Compound  Symmetry  Functional  Static k value
PbZrO4  I41md  DFT (r2SCAN)  26.9
NdS2  P21/c  DFT (r2SCAN)  18.9
BaAl2Te2Se2  Cccm  r2SCAN and r2SCAN+rVV10  9.1
Zn3Ti2O7  Cmc2_1  DFT (r2SCAN)  66.5